PBEsol on HSE06 bands with spin–orbit coupling gives hole carriers in hexagonal La<sub>2</sub>O<sub>3</sub> in No. 164 (remark: Along at least one direction, the mobility isn't converged; At their thermal speed the carriers would travel less than 0.5 nm between collisions, so transport in bands, which the calculation assumes, doesn't hold) an effective DOS N<sub>eff</sub> (T = 300 K) of 69 ×10¹⁹ per cm³, a model-predicted Seebeck coefficient α at a doping level of 1e18 cm⁻³ and T = 300 K of 730 uV/K, a modeled maximum power factor at 300 K of 9.6 μW/(cm K²), a clamped-ion dielectric permittivity ε(∞) of 4.20, a static relative permittivity of 28.4 and a maximum phonon energy of 70 meV.
PBEsol on HSE06 bands gives electrons in orthorhombic YF3 in Pnma (remark: Along at least one direction, the mobility isn't converged; At their thermal speed the carriers would travel less than 0.5 nm between collisions, so transport in bands, which the calculation assumes, doesn't hold) an effective DOS N<sub>eff</sub> (T = 300 K) of 48 ×10¹⁹ per cm³, a model-predicted Seebeck coefficient α at a doping level of 1e18 cm⁻³ and T = 300 K of -680 uV/K, a modeled maximum power factor at 300 K of 2.4 μW/(cm K²), a clamped-ion dielectric permittivity ε(∞) of 2.50, a static relative permittivity of 11.9 and a maximum phonon energy of 65 meV.
PBEsol on HSE06 bands predicts that hole carriers in zircon-type ZrSiO<sub>4</sub> (remark: Along at least one direction, the mobility isn't converged) has an effective DOS N<sub>eff</sub> (T = 300 K) of 17 ×10¹⁹ per cm³, a model-predicted Seebeck coefficient α at a doping level of 1e18 cm⁻³ and T = 300 K of 590 uV/K, a modeled maximum power factor at 300 K of 5.8 μW/(cm K²), a clamped-ion dielectric permittivity ε(∞) of 3.70, a static relative permittivity of 12.5 and a maximum phonon energy of 137 meV.
PBEsol on HSE06 bands predicts that hole carriers in rhombohedral MoS<sub>2</sub> (remark: The mobility isn't shown to be converged with the carriers' mesh of wavevectors) has an effective DOS N<sub>eff</sub> (T = 300 K) of 1.5 ×10¹⁹ per cm³, a model-predicted Seebeck coefficient α at a doping level of 1e18 cm⁻³ and T = 300 K of 410 uV/K, a modeled maximum power factor at 300 K of 25 μW/(cm K²), a clamped-ion dielectric permittivity ε(∞) of 10.8 and a static relative permittivity of 11.0.
PBEsol on HSE06 bands predicts that electrons in the conduction band of delafossite CuScO<sub>2</sub> in No. 166 (remark: The mobility isn't shown to be converged with the carriers' mesh of wavevectors; The power factor isn't converged with the carriers' mesh of wavevectors) has an effective DOS N<sub>eff</sub> (T = 300 K) of 6.1 ×10¹⁹ per cm³, a model-predicted Seebeck coefficient α at a doping level of 1e18 cm⁻³ and T = 300 K of -510 uV/K, a modeled maximum power factor at 300 K of 20 μW/(cm K²), a clamped-ion dielectric permittivity ε(∞) of 5.00, a static relative permittivity of 13.1 and a maximum phonon energy of 90 meV.